According to r2SCAN, monoclinic RbCuCrF6 in C2 has a formation energy of -2.71 eV per atom.
According to r2SCAN+rVV10, orthorhombic Rb2AgInBr6 in Pmc2_1 has a formation energy of -1.28 eV per atom.
According to HSE06, rhombohedral Ba3Er4O9 in R32 has a formation energy of -3.33 eV per atom.
At the PBE level, orthorhombic Lu5Y2Ir2S2 in Imm2 shows a formation energy of -1.08 eV per atom.
According to r2SCAN, tetragonal ThBe2Ge2 in I4/mmm has a formation energy of -0.34 eV per atom.
At the r2SCAN level, orthorhombic NiIrGe in Pnma (ISPIN = 1) shows a formation energy of -0.20 eV per atom.
At the r2SCAN+rVV10 level, hexagonal Cs2HgPb in P6_3/mmc shows a formation energy of -0.26 eV per atom.
At the r2SCAN level, LiNpO4 in Cmmm shows a formation energy of -2.56 eV per atom.
At the PBE level, orthorhombic indium(II) sulfide in Pccn shows a formation energy of -0.53 eV per atom. In the lab, InS (Pnnm) shows a formation enthalpy of -138.1 kJ/mol (298.15 K).
At the r2SCAN level, tetradymite-type Hf2PTe2 in R-3m shows a formation energy of -1.17 eV per atom.
At the r2SCAN level, tetragonal BaSrZr2O3N2 in P4mm shows a formation energy of -2.69 eV per atom.
According to HSE06, monoclinic LiMg2AlTe4 in Pc has a formation energy of -0.95 eV per atom.
According to r2SCAN, tetragonal KAlTiO4 in I-4 has a formation energy of -3.02 eV per atom.
At the r2SCAN level, rhombohedral NaHfTe2 in R-3m shows a formation energy of -0.99 eV per atom.
According to r2SCAN+rVV10, tetragonal Cs2AgHgCl6 in P4_2/mnm has a formation energy of -1.45 eV per atom.
At the PBE level, tetragonal TaNb2Sn in P4_2/mmc shows a formation energy of -0.13 eV per atom.
According to PBEsol, monoclinic MnNb2O7 in C2/c has a formation energy of -2.36 eV per atom.
According to r2SCAN+U, monoclinic KCo2O3 in P2_1 has a formation energy of -1.36 eV per atom.
At the r2SCAN level, monoclinic CoRh9 in C2/m shows a formation energy of 0.02 eV per atom.
According to r2SCAN+rVV10, tetragonal RbV2OTe2 in P4/mmm has a formation energy of -1.41 eV per atom.
According to r2SCAN, cubic Fe2CoIr in Fm-3m has a formation energy of -0.19 eV per atom.
At the r2SCAN level, monoclinic CuHg2AsSe4 in Cm shows a formation energy of -0.19 eV per atom.
At the PBE level, Rb2Au3 in Immm shows a formation energy of -0.31 eV per atom.
At the r2SCAN level, BaCeO3 in Pnma (no spin) shows a formation energy of -3.43 eV per atom. In experiments on BaCeO3 (Pnma), the formation enthalpy is -1686.5 kJ/mol (298.15 K, calorimetry).